Calculated properties

1. scacchite (MnCl2) (R-3m): BLYP (remark: it relaxed far from the starting structure) spin magnetic moment μS on the manganese atom 4.38 μ_B